| compound | method | remark | Allen–Feldman κ at 600 K [W m-1 K-1] |
|---|---|---|---|
| non-crystalline (In<sub>2</sub>O<sub>3</sub>)<sub>0.743</sub>(Ga<sub>2</sub>O<sub>3</sub>)<sub>0.162</sub>(SnO<sub>2</sub>)<sub>0.095</sub> | r²SCAN+rVV10 | a learned potential made the glass; this method failed its lab check; its conductivities tend to be low | 0.905 |